Computed values

r2SCAN+rVV10 run on bare (0001) face of ruthenium, (diisopropylamino)silane adsorbed on a full inhibitor layer of (dimethylamino)trimethylsilane (bound by SiMe3(NMe2) → SiC5H14N* + ½ H2; 1.9 per nm²), 1.57 nm² periodic slab model finished: closest-contact distance r_min from adsorbate H to inhibitor H = 2.23 Å, precursor Si height above the top non-hydrogen atom of the undisturbed layer = 1.5 Å, net Bader charge of the adsorbed molecule = 0.00 e